Computed values

Within rev-vdW-DF2//r2SCAN+rVV10, the reaction MoO2Cl2 → MoO2Cl* + Cl* at a full inhibitor layer of ethanol (bound by EtOH → C2H5O* + H*; 5.1 per nm²) on bare C54-TiSi2(001) (1.57 nm² cell) (remark: not checked against measurements; the slab has a lower form) is found to have an E(adsorbed products) − E(separated reactants) of -1.23 eV.